Br2Cl4Cs2LaNa (I4/mmm, tetragonal)
functional: HSE06@PBE
calculated band gap: 6.19 eV